{"formula": "Rb4V2O5", "sg": "P21/c", "xc": "PBE+U", "heat of formation [eV atom⁻¹]": -1.9}
{"formula": "ScBiTi2O6", "sg": "P4/mmm, tetragonal", "xc": "r²SCAN", "DOS near E_F (about ±0.2 eV) [states/eV per atom]": 0.815, "largest atomic spin magnetic moment [μB]": 0.000}
{"formula": "SrAgOF", "sg": "P4/nmm, tetragonal", "xc": "PBE", "heat of formation [eV atom⁻¹]": -2.0}
{"formula": "Ca3Cu2O4Cl2", "sg": "I4/mmm, tetragonal", "case": "-2.4% uniaxial strain along [001]", "xc": "r²SCAN", "a-axis length [Å]": 3.846, "cell length c [Å]": 21.02, "theoretical density [g/cc]": 4.082, "average nearest-neighbor distance [Å]": 2.227, "shortest Ca–X distance (X in the first shell) [Å]": 2.463, "maximum first-shell bond length around calcium [Å]": 2.488, "experimental value": "unstrained Ca3Cu2O4Cl2 (I4/mmm): a = 3.861 Å (powder)"}